First-principles data

C10H5BrO3 [P-1, #2] by r²SCAN+rVV10 -> K/μ 2.83, v_l 3.29 km s⁻¹, transverse acoustic velocity 1.62 km s⁻¹, average sound speed v_avg 1.81 km s⁻¹, Debye characteristic temperature 245 K, κ_L,min 0.75 W/(m K)
CuAg2Zn8 [C2/m, #12] by DFT-r2SCAN -> average Cu Bader charge -0.20 e, average Ag Bader charge -0.31 e, average Zn Bader charge 0.10 e